TiMo2NbS8 in Imm2, neutral missing Mo atom, 24-atom host supercell by HSE06+D3(BJ) (remark: doubtful: the cell, or its vacuum, may be too small for this result) → density of states within about 0.4 eV of the Fermi energy 0.176 states/eV per atom, degree of spin polarisation around E_F -2.31 %, total spin magnetic moment of the cell 2.643 Bohr magnetons
Zr6Ti12O in R-3m by MGGAC → density of states within about 0.4 eV of the Fermi energy 0.917 states/eV per atom
θ-TaN in P-6m2, Ni dopant on a Ta site, 1 out of 18 by r²SCAN → density of states within about 0.4 eV of the Fermi energy 0.130 states/eV per atom
BaMo6Te8 in R-3, neutral Mo antisite on the Te site (3-fold site), 30-atom host supercell by PBEsol (remark: doubtful: the average over energy may be far from the value at the Fermi level itself, and can even change the other way) → density of states within about 0.4 eV of the Fermi energy 0.310 states/eV per atom
L12 TaRh3, Zr dopant on a Ta site, 1 out of 8 by HSE06 → density of states within about 0.4 eV of the Fermi energy 0.384 states/eV per atom
Au3In4Bi3 in P3m1, Cu dopant on an Au site (next to 3 Au and 4 In), 1 out of 9 by r2SCAN+D3(BJ)-ATM → density of states within about 0.4 eV of the Fermi energy 0.393 states/eV per atom
Pd8Sn3Pb in Pm by PBEsol → density of states within about 0.4 eV of the Fermi energy 0.373 states/eV per atom, enthalpy of mixing ΔH_mix from the Pnma end members Pd2Sn and Pd2Pb 5.762 meV/atom
Pt2Al3 in P-3m1, W dopant on a Pt site, 1 out of 18 by r2SCAN-L → density of states within about 0.4 eV of the Fermi energy 0.296 states/eV per atom
Ni3Ga7 in Im-3m, neutral Ni interstitial, 40-atom cell by PBEsol → density of states within about 0.4 eV of the Fermi energy 0.286 states/eV per atom
ZrPdZn11 in P-1, neutral missing Zn atom (next to 10 Zn), 26-atom host supercell by PBEsol → density of states within about 0.4 eV of the Fermi energy 0.366 states/eV per atom
Na3HgF6 in R3, Au substituting for Hg, 1 in 4 by vdW-DF3-opt1 (remark: doubtful: the average over energy may be far from the value at the Fermi level itself, and can even change the other way) → density of states within about 0.4 eV of the Fermi energy 0.506 states/eV per atom
La2Pt4Zn3Al in P-4m2, neutral La antisite on the Pt site (site 2 of 3), 30-atom host supercell by r2SCAN-L → density of states within about 0.4 eV of the Fermi energy 0.634 states/eV per atom
Ba4AgGe in C2/c, neutral Ge antisite on the Ag site, 24-atom host supercell by r²SCAN (remark: doubtful: the average over energy may be far from the value at the Fermi level itself, and can even change the other way) → density of states within about 0.4 eV of the Fermi energy 0.761 states/eV per atom
Pd3In in Pm-3m by SOGGA11 → density of states within about 0.4 eV of the Fermi energy 0.743 states/eV per atom
4Hc-TaSe2, C dopant on a Se site (site 1 of 4), 1 out of 24 by rev-vdW-DF2 → density of states within about 0.4 eV of the Fermi energy 0.599 states/eV per atom
Zr10Ga3Bi3 in P-62m, neutral Bi antisite on the Zr site (next to 3 Bi, 2 Ga and 10 Zr), 32-atom host supercell by PBEsol → density of states within about 0.4 eV of the Fermi energy 0.693 states/eV per atom
Mg5NbO6 in C2/m by WC → density of states within about 0.4 eV of the Fermi energy 0.569 states/eV per atom
L12-ordered Au3Cu, Sn dopant on an Au site, 1 out of 24 by HSE06 → density of states within about 0.4 eV of the Fermi energy 0.248 states/eV per atom
Ni7Al3 in C2/m, neutral missing Al atom (next to 2 Al and 10 Ni), 30-atom host supercell by LDA → density of states within about 0.4 eV of the Fermi energy 0.945 states/eV per atom
CaRuBN in P4/nmm, Ir substituting for Ru, 12.5% Ir by HSE06 → density of states within about 0.4 eV of the Fermi energy 0.357 states/eV per atom
Pd2Au3Cu in C2/m, Cd substituting for Pd (site 1 of 3), 1 in 12 by vdW-DF-cx → density of states within about 0.4 eV of the Fermi energy 0.408 states/eV per atom
L12 TiIr3 in Pm-3m, Ag dopant on an Ir site, 1 out of 24 by BEEF-vdW → density of states within about 0.4 eV of the Fermi energy 0.720 states/eV per atom
VPdS2 in P-6m2 by HSE06 → density of states within about 0.4 eV of the Fermi energy 0.389 states/eV per atom
Ti6N in P-31m by PBEsol → density of states within about 0.4 eV of the Fermi energy 0.963 states/eV per atom
Sn6AsTe3S2 in C2/m, Ti dopant on a Sn site (site 1 of 2), 1 out of 18 by PBEsol (remark: doubtful) → density of states within about 0.4 eV of the Fermi energy 0.212 states/eV per atom
Hf3Ni4Si2 in P31m by GAM → density of states within about 0.4 eV of the Fermi energy 0.711 states/eV per atom
Sn5Ge7 in P3, P dopant on a Ge site (next to 1 Ge and 3 Sn), 1 out of 21 by HSE06 → density of states within about 0.4 eV of the Fermi energy 0.171 states/eV per atom
La8Ge5Bi in I-4, Sn substituting for Ge (site 1 of 2), 1 in 10 by HSE06 → density of states within about 0.4 eV of the Fermi energy 0.516 states/eV per atom
B2 FeAl, Ta dopant on a Fe site, 1 out of 16 by optB86b-vdW → density of states within about 0.4 eV of the Fermi energy 1.156 states/eV per atom, degree of spin polarisation around E_F -37.89 %, total spin magnetic moment of the cell 5.882 Bohr magnetons, largest on-site spin moment 0.509 Bohr magnetons
NiAs-type IrSb by HSE06 → density of states within about 0.4 eV of the Fermi energy 0.370 states/eV per atom
RuRh8 in I4/mmm by PBEsol → density of states within about 0.4 eV of the Fermi energy 1.196 states/eV per atom
In3Se2 in Fdd2, neutral Se-on-In antisite (5-fold site), 30-atom cell by HISS → density of states within about 0.4 eV of the Fermi energy 0.186 states/eV per atom